Calculated properties

When Cl incorporated on the O sublattice in O2Rh [P42/mnm] (1 in every 16 substituted) is calculated with DFT (PBEsol) (remark: doubtful: it includes the strain energy of another functional's geometry), the substitution energy is 2.22 eV. When Sb incorporated on the Se sublattice in HgMg2S2Se [P3m1] (1 in every 4 substituted) is calculated with SevenNet-0 (machine-learned potential), the substitution energy is 1.13 eV. When Sn incorporated on the Ge sublattice in ordered Si0.5Ge0.5 [Iba2] (1 in every 16 substituted) is calculated with DFT-LDA (remark: doubtful: it includes the strain energy of another functional's geometry), the substitution energy is 0.27 eV. When In substituting for Cd in CdZnSe2 [R3m] (1 in 7) is calculated with DFT (PBEsol) (remark: doubtful: it includes the strain energy of another functional's geometry), the substitution energy is 0.93 eV. When Au incorporated on the Zn sublattice in Ge2MgO6Zn [R3] (1 in every 4 substituted) is calculated with SevenNet-0+D3(BJ) (machine-learned potential), the substitution energy is 4.18 eV. When Li incorporated on the Cd sublattice (site 4 of 4) in Cd4MgSe3Te2 [Cm] (1 in every 12 substituted) is calculated with DFT (r2SCAN) (remark: doubtful: it includes the strain energy of another functional's geometry), the substitution energy is -0.13 eV. When Mn incorporated on the Zn sublattice (site 2 of 2) in Hg3MgO6Zn2 [P3m1] (1 in every 6 substituted) is calculated with rVV10, the substitution energy is -0.56 eV. When Hg substituting for In (site 2 of 5) in In5AlP6 [Pm] (1 in 10) is calculated with MACE-MPA-0+D3(BJ) (machine-learned potential), the substitution energy is 0.83 eV.